Simulation summary

We ran PBE0-D3(BJ) on the gas-phase reaction BCpMe2 → BMe2 + Cp and found that its r_min(B–C), leaving ligand, reactant is 1.611 Å, its longest B–C distance to the leaving group in the reactant is 3.247 Å, its total Wiberg-Mayer bond order to the dissociating ligand is 1.15, its relaxed force constant of the cleaved bond, before cleavage is 258 N/m, its net Bader charge on the leaving group in the reactant is -0.62 e and its electronic bond dissociation energy without fragment relaxation is 425 kJ mol⁻¹.